Computed values

compound, measured, method, lattice parameter along the a axis [Å], cell parameter along the c axis [Å]
alpha-Dy, "a = 3.59, c = 5.65 Å (hexagonal)", HSEsol, 3.574, 5.701